Task: estimate the LDA result for a neutral vacancy on the Se sublattice (4-fold site) in orthorhombic SrAg$_5$Se$_4$ (space group Immm) (cell size N$_{atoms}$ = 30).
Answer: near-Fermi-level density of states (DOS, window half-width ≈ 0.4 eV) 0.285 states/eV per atom

Q: What does HSE12s give for InAlSe2 (space group P-1)?
A: The theoretical band-gap energy is 0.82 eV.

Q: What does SevenNet-l3i5 (machine-learned potential) give for orthorhombic Ag$_2$Ga$_3$Sn$_3$ (space group C222)?
A: The highest Gamma-point phonon wavenumber of the calculated cell is 122.5 cm⁻¹.

Q: What does LDA give for an Ag dopant on a Zn site in rhombohedral Ca$_3$Mg$_7$Zn$_2$ (space group R$\bar{3}$m) (substituted fraction x = 1/8) (remark: doubtful: it includes the strain energy of another functional's geometry)?
A: The substitution energy is -0.45 eV.

Task: estimate the r2SCANh result for La substituting for Ba in CsLi2BaBr5 (space group P4/mmm) (1 in 4).
Answer: theoretical largest spacing between adjacent energy levels near the Fermi level 4.318 eV, net spin magnetization integrated over the cell 1 μB and maximum site-projected spin moment 0.406 μB

Task: estimate the PET-OMAD-S (machine-learned potential) result for a S dopant on a Se site (next to 2 Ca and 4 La) in orthorhombic CaLa$_3$Se$_4$ (space group Cmmm) (substituted fraction x = 1/16).
Answer: substitution energy -0.35 eV

Task: estimate the PBEsol result for tetragonal Fe$_2$IrCo$_2$NiGa$_2$ (space group P$\bar{4}$m2).
Answer: cell parameter a 3.827 Å and lattice parameter c 6.483 Å

Q: What does HSE06 give for hexagonal BeZn$_2$STe$_2$(10$\bar{1}$0) (space group P6$_3$mc) (6.9 Å thick film)?
A: The surface energy σ is 0.23 J/m^2.